Simulation summary

1. Si(100)-(2×1):H with one H on each dimer atom, etch step H(g) → H (on its neighbour Si), with the surface's Si-Si parted (the first reaction of H• near the Si-Si dimer bond of (*O)(*Si)(*SiH)SiH; O inserted in one of its back bonds), 1.18 nm² cell: RPBE//r2SCAN+rVV10 (remark: not checked against measurements) energy of the product relative to the separated reactants -0.84 eV
2. reaction Ti(N(CH3)2)2(HCl)(NH)* → Ti(N(CH3)2)2(NH)* + HCl* on N/Ti-terminated TiN(100): harmonic transition-state theory on optB88-vdW//rev-vdW-DF2 (remark: the same calculation in rev-vdW-DF2 missed its lab check on barriers; only an estimate, as no saddle converged; a reactant or product has no intact minimum; further bonds break past the saddle) log10 of the forward rate coefficient in s⁻¹ at 200 °C 11.5, log10 of the forward rate coefficient in s⁻¹ at 300 °C 11.9, log10 of the forward rate coefficient in s⁻¹ at 400 °C 12.3
3. atomic O adsorbed on fluorinated α-Al2O3(0001), with 15.3 bridging F per nm², coverage 0.73 per nm²: r2SCAN+rVV10 (remark: at best metastable, as a reacted form is lower in r2SCAN+rVV10) net Bader charge of the adsorbate 0.00 e, vacuum level shift upon adsorption 0.01 eV, unsigned net spin moment of the adsorbate by Hirshfeld population analysis 1.97 Bohr magnetons
4. amorphous In-Ga-O with In:Ga = 1:2, In atom (bonded to 5 O; 3.72 Å from the defect) at interstitial H (charge +1; as a hydroxyl; nearest metals Ga at 2.3 Å, In at 2.5 Å, Ga at 2.7 Å, Ga at 2.8 Å and In at 3.1 Å): HSE06 on r2SCAN geometries (remark: such values missed their lab check, which had only other elements; a learned potential made the glass) C_Q (e²qQ/h) of ¹¹⁵In 372 MHz